Simulation summary

## orthorhombic LaIrC2 (space group No. 63)
PET-OMat-S (machine-learned potential) results
B_0: 157 GPa

## cubic MgZrNi4 (space group No. 216)
MACE-MPA-0 (machine-learned potential) results
B_0: 154 GPa

## rhombohedral Cu2GeCl6 (space group No. 148)
PET-OMat-S+D3(BJ) (machine-learned potential) results
B_0: 20 GPa

## tetragonal ScZrGa (space group No. 129)
SevenNet-l3i5 (machine-learned potential) results
remark: doubtful: it relaxed to a cell whose proportions differ from the given one's by over 8%
B_0: 76 GPa

## Sr2IrCuN2 (space group Pmmm)
DFT (PBEsol) results
B_0: 106 GPa

## YScAl4 (space group F-43m)
SOGGA results
B_0: 90 GPa

## monoclinic ZnBiS2Cl (space group No. 12)
HSE06 hybrid DFT results
B_0: 42 GPa

## cubic Mo7Ge (space group No. 200)
DFT (PBEsol) results
B_0: 260 GPa

## cubic Pt6AuAs (space group No. 225)
HSE06 hybrid DFT results
B_0: 232 GPa

## monoclinic BaTa2O6 (space group No. 12)
MACE-MPA-0 (machine-learned potential) results
B_0: 86 GPa

## AgGaSTe (space group Cc)
DFT (PBEsol) results
B_0: 58 GPa

## orthorhombic Al3As2N (space group No. 36)
PET-OMAD-S (machine-learned potential) results
B_0: 98 GPa

## CTAS (Ca3Al3Si2TaO14)
DFT (PBEsol) results
B_0: 109 GPa

## rhombohedral Sr2AuAs (space group No. 166)
DFT (PBEsol) results
B_0: 30 GPa

## Hf6TaNbAl4 (space group C2/m)
PET-OMAD-S (machine-learned potential) results
B_0: 119 GPa

## tetragonal BaCuGe3 (space group No. 107)
DFT (PBEsol) results
B_0: 70 GPa